First-principles data

According to r2SCAN+U, trirutile-type Li2MoF6 (space group P42/mnm) (remark: the magnetic order is undecided) has a largest atomic moment of 1.11 μB, a magnetisation of 0.23 T and a lead of parallel spins over the best other order of 0.0 meV per magnetic atom.
According to r²SCAN, Ni2Se (space group Cmcm) (remark: the magnetic order is undecided) has a largest atomic moment of 0.57 μB, a magnetisation of 0.00 T, a size of the spin polarisation at Fermi level of 0.00 % and a lead of parallel spins over the best other order of -1 meV per magnetic atom.
At the r²SCAN level, Ba8In2Ga (space group P-1) shows a largest atomic moment of 0.26 μB, a magnetisation of 0.02 T, a size of the spin polarisation at Fermi level of 99 % and a lead of parallel spins over the best other order of 9 meV per magnetic atom.
When CrRu2Ge (Fm-3m) is measured, the ordered moment is 1.45 μB (Heusler, for Cr, powder neutron diffraction). At the r²SCAN level, full-Heusler CrRu2Ge shows a largest atomic moment of 2.33 μB, a magnetisation of 0.00 T and a lead of parallel spins over the best other order of -62 meV per magnetic atom.